Simulation summary

## diamond cubic Si in Fd-3m, Mn on Si's site, charge -1, spin 2, about Cs symmetry, nucleus: Si with 3 Si at 2.33 to 2.36 Å and 1 Mn at 2.47 Å, 2.47 Å from the atom with the most spin
PBEsol on HSE06 geometries results
remark: may be spin-contaminated; the isotropic part lacks core polarization
isotropic ²⁹Si hyperfine coupling a: 27.2 MHz
axial ²⁹Si hyperfine coupling b (A∥ = a + 2b): 2.72 MHz